First-principles data

Formula  Space group  Case  Method  Result  lab value
WAlN₂  P3m1, no. 156  -  PBE  basal-plane ρλ 16.30 10⁻¹⁶ Ω m²; product of resistivity and electron mean free path along the c direction 7.852 10⁻¹⁶ Ω m²  -
TiNbCAs  R3m  -  PBEsol  basal-plane ρλ 19.87 10⁻¹⁶ Ω m²; product of resistivity and electron mean free path along the c direction 60.29 10⁻¹⁶ Ω m²  -
HfTiC  R3m, no. 160  -  PBE  basal-plane ρλ 11.31 10⁻¹⁶ Ω m²; product of resistivity and electron mean free path along the c direction 19.49 10⁻¹⁶ Ω m²  -
AgIn₂  R3̄m, no. 166  -  AM05  basal-plane ρλ 7.035 10⁻¹⁶ Ω m²; product of resistivity and electron mean free path along the c direction 8.354 10⁻¹⁶ Ω m²  -
RuIr  P4/mmm, no. 123  -  PBEsol  basal-plane ρλ 3.855 10⁻¹⁶ Ω m²; product of resistivity and electron mean free path along the c direction 4.060 10⁻¹⁶ Ω m²  -
Tl  P6₃/mmc, no. 194  -  PBE  basal-plane ρλ 13.49 10⁻¹⁶ Ω m²; product of resistivity and electron mean free path along the c direction 9.101 10⁻¹⁶ Ω m²  -
VTaC2  P-6m2  -  PBE  basal-plane ρλ 11.34 10⁻¹⁶ Ω m²; product of resistivity and electron mean free path along the c direction 5.906 10⁻¹⁶ Ω m²  -
ZrNbCN  R3m  -  PBE  basal-plane ρλ 8.281 10⁻¹⁶ Ω m²; product of resistivity and electron mean free path along the c direction 13.54 10⁻¹⁶ Ω m²  -
RuIrCuNi  P4mm, no. 99  keeping the RuIrCuAl lattice  PBEsol  basal-plane ρλ 6.109 10⁻¹⁶ Ω m²; product of resistivity and electron mean free path along the c direction 14.12 10⁻¹⁶ Ω m²  -
Hf₂Hg  I4/mmm, no. 139  -  PBEsol  basal-plane ρλ 11.47 10⁻¹⁶ Ω m²; product of resistivity and electron mean free path along the c direction 14.97 10⁻¹⁶ Ω m²  -
hcp Hf  P63/mmc  -  PBE  basal-plane ρλ 15.12 10⁻¹⁶ Ω m²; product of resistivity and electron mean free path along the c direction 11.88 10⁻¹⁶ Ω m²; Poisson's ratio νH in the Hill approximation 0.282; longitudinal sound velocity vl (polycrystalline) 3.730 km/s; speed of sound (shear waves, polycrystal) 2.057 km/s; Debye temperature from elastic constants 241.3 K  Poisson's ratio = 0.28 (polycrystal average from elastic constants), longitudinal speed of sound = 3.671 km/s, transverse speed of sound = 2000 m/s (hcp), Debye temperature = 252 K (low-temperature value)
3R-TaSe₂  R3m, no. 160  input structure: variant 1 in space group R3m  PBE+D3(BJ)  basal-plane ρλ 11.97 10⁻¹⁶ Ω m²; product of resistivity and electron mean free path along the c direction 120.4 10⁻¹⁶ Ω m²; E − E_2H -5.43 meV atom⁻¹  -
AlB2-type TaB₂  P6/mmm, no. 191  pressurized to 4 GPa  PBE  basal-plane ρλ 5.876 10⁻¹⁶ Ω m²; product of resistivity and electron mean free path along the c direction 5.606 10⁻¹⁶ Ω m²  -
TiAl  I4₁/amd, no. 141  -  PBE  basal-plane ρλ 26.59 10⁻¹⁶ Ω m²; product of resistivity and electron mean free path along the c direction 18.45 10⁻¹⁶ Ω m²  -
β-NiAl  -  -  PBEsol  basal-plane ρλ 7.290 10⁻¹⁶ Ω m²; product of resistivity and electron mean free path along the c direction 7.301 10⁻¹⁶ Ω m²  -
InAgCu₂  P3̄m1, no. 164  -  PBEsol  basal-plane ρλ 7.904 10⁻¹⁶ Ω m²; product of resistivity and electron mean free path along the c direction 9.686 10⁻¹⁶ Ω m²; Poisson's ratio νH in the Hill approximation 0.385; longitudinal sound velocity vl (polycrystalline) 3.903 km/s; speed of sound (shear waves, polycrystal) 1.686 km/s; Debye temperature from elastic constants 226.7 K  -
SbAuPdSn  P3m1, no. 156  -  PBEsol  basal-plane ρλ 10.28 10⁻¹⁶ Ω m²; product of resistivity and electron mean free path along the c direction 15.52 10⁻¹⁶ Ω m²  -
AgAl  P-6m2  -  BLYP  basal-plane ρλ 10.48 10⁻¹⁶ Ω m²; product of resistivity and electron mean free path along the c direction 11.99 10⁻¹⁶ Ω m²  -
VZrC₂  R3̄m, no. 166  -  PBE  basal-plane ρλ 13.06 10⁻¹⁶ Ω m²; product of resistivity and electron mean free path along the c direction 8.810 10⁻¹⁶ Ω m²  -
L11 PtCu  R3̄m, no. 166  -  PBEsol  basal-plane ρλ 6.522 10⁻¹⁶ Ω m²; product of resistivity and electron mean free path along the c direction 14.56 10⁻¹⁶ Ω m²  -
BaAu2  P6/mmm  -  PBE  basal-plane ρλ 20.64 10⁻¹⁶ Ω m²; product of resistivity and electron mean free path along the c direction 38.09 10⁻¹⁶ Ω m²  -
hcp Mg  -  -  PBEsol  basal-plane ρλ 9.682 10⁻¹⁶ Ω m²; product of resistivity and electron mean free path along the c direction 9.081 10⁻¹⁶ Ω m²  -
alpha-Zr  -  pressurized to 4 GPa  PBEsol  basal-plane ρλ 13.58 10⁻¹⁶ Ω m²; product of resistivity and electron mean free path along the c direction 8.728 10⁻¹⁶ Ω m²  -
RhCu  P6₃/mmc, no. 194  keeping the CoCu lattice  PBE  basal-plane ρλ 4.506 10⁻¹⁶ Ω m²; product of resistivity and electron mean free path along the c direction 7.117 10⁻¹⁶ Ω m²  -
ZrAu2  I4/mmm  -  PBEsol  basal-plane ρλ 26.51 10⁻¹⁶ Ω m²; product of resistivity and electron mean free path along the c direction 41.74 10⁻¹⁶ Ω m²  -
HfMoCN  P3m1, no. 156  -  PBE  basal-plane ρλ 11.42 10⁻¹⁶ Ω m²; product of resistivity and electron mean free path along the c direction 124.1 10⁻¹⁶ Ω m²  -
Na  P63/mmc  -  PBE  basal-plane ρλ 14.19 10⁻¹⁶ Ω m²; product of resistivity and electron mean free path along the c direction 14.22 10⁻¹⁶ Ω m²  -
D022 TiAl₃  -  -  PBE  basal-plane ρλ 14.19 10⁻¹⁶ Ω m²; product of resistivity and electron mean free path along the c direction 14.85 10⁻¹⁶ Ω m²  -
RhAl₂Ni  P3m1, no. 156  -  PBE  basal-plane ρλ 7.785 10⁻¹⁶ Ω m²; product of resistivity and electron mean free path along the c direction 19.05 10⁻¹⁶ Ω m²  -
NbRuCo₂  P4/mmm, no. 123  -  PBEsol  basal-plane ρλ 6.792 10⁻¹⁶ Ω m²; product of resistivity and electron mean free path along the c direction 5.686 10⁻¹⁶ Ω m²  -
Ru₂RhNi  P3m1, no. 156  -  PBE  basal-plane ρλ 5.346 10⁻¹⁶ Ω m²; product of resistivity and electron mean free path along the c direction 6.084 10⁻¹⁶ Ω m²  -
Cu₂NiAg  R3m, no. 160  -  PBEsol  basal-plane ρλ 7.102 10⁻¹⁶ Ω m²; product of resistivity and electron mean free path along the c direction 11.00 10⁻¹⁶ Ω m²  -